Calculated properties

A (100)-oriented surface of cesium tetrachloroaluminate [Pnma] (17.5 Å thick film) was studied in DFT (LDA), where its EA equals 2.19 eV.
Within DFT-r2SCAN, the (010) surface of Cd4HgS3Se2 [Imm2] (10.5 Å film) is found to have an EA of 4.59 eV.
A (100)-oriented surface of SrCaTe$_{4}$ [P4/nbm] (10.3 Å thick film) was studied in DFT (LDA), where its EA equals 4.12 eV.
Within optPBE-vdW, a (001)-oriented surface of RbSb$_{2}$Se$_{4}$ [P-1] (9.3 Å thick film) is found to have an EA of 3.54 eV.
Within SG4, a freestanding sheet of BiSbSe$_{3}$ [Pmn2$_{1}$] (thickness of 2 layers) is found to have an EA of 4.37 eV.
Within DFT-HSE06, a freestanding sheet of Sr$_{2}$ZnO$_{2}$I$_{2}$ is found to have an EA of 3.03 eV.
Within DFT-HSE06, a (101)-oriented surface of Ge$_{4}$Si [I4$_{1}$/amd] (11.8 Å thick hydrogen-passivated film) is found to have an EA of 3.23 eV.
Within HSE12, a (100)-oriented surface of AuSbS$_{2}$ [P-1] (10.7 Å thick film) is found to have an EA of 3.93 eV.
Within r2SCAN+SOC, a (100)-oriented surface of K$_{2}$LaReN$_{4}$ [I-4] (6.1 Å thick film) is found to have an EA of 0.36 eV.
Within HISS, a (001)-oriented surface of Sn$_{5}$SSe$_{4}$ [I4/mmm] (14.8 Å thick film) is found to have an EA of 3.76 eV.
Within DFT-r2SCAN, a (100)-oriented surface of Cs$_{2}$CuAuI$_{6}$ [I4/mmm] (12.1 Å thick film) is found to have an EA of 5.14 eV.
A (001)-oriented surface of KAuS$_{3}$ [C2/c] (3.4 Å thick film) was studied in HISS, where its EA equals 2.15 eV.
A (11-20)-oriented surface of LiUO$_{3}$ [R3c] (8.1 Å thick film) was studied in DFT-HSE06, where its EA equals 2.68 eV.
Within DFT-r2SCAN, a freestanding sheet of scandium tantalate [P2/m] (thickness of 2 layers) is found to have an EA of 4.31 eV.
A freestanding sheet of FeOCl-type zirconium nitride chloride (thickness of 2 layers) was studied in TM, where its EA equals 4.57 eV.
A (010)-oriented surface of Zn$_{5}$S$_{2}$SeTe$_{2}$ [Cm] (8.1 Å thick film) was studied in DFT-HSE06, where its EA equals 3.20 eV.